Simulation summary

P213 CoSi(100) on Fd-3m Ge(100) / r²SCAN+rVV10 with HSE06 band edges (remark: this method failed a lab check: a barrier's change between two metals on one substrate) / electron Schottky barrier: 0.709 eV / hole Schottky barrier: -0.0385 eV
CuAlO2(01−12) covered by Ru(0001) / r²SCAN+rVV10 (remark: this method failed a lab check: a work of adhesion's change between two substrates) / work of separation: 1.61 J m-2 / work of adhesion (limited to the metal's work of cohesion): 1.61 J m-2 / angle of contact: 120 degrees
TlErS2(0001)/RbErS2(0001) / r²SCAN+rVV10 with HSE06 band edges (remark: 4f levels left out) / valence band offset (TlErS2 relative to RbErS2): 1.23 eV / conduction band offset (TlErS2 relative to RbErS2): -0.122 eV
SrTiO3(110) on PbTe(110), lattice match 2 / r²SCAN+rVV10 / work of separation: 0.612 J m-2 / shortest nearest-neighbor distance across the interface: 2.40 angstrom / interface dipole: -0.478 eV